First-principles data

Ta2Co3Si (P63/mmc) by GGA-PBEsol -> volume 12.4 Å³/atom
Ti2WAl9 (Fmmm) by HSE06 -> volume 15.3 Å³/atom
Hf3MoRu2 (P4/mmm) by GGA-PBEsol -> volume 16.9 Å³/atom
YPt2In (P21/m) by PET-MAD-S 1.6 (machine-learned potential) -> volume 20.2 Å³/atom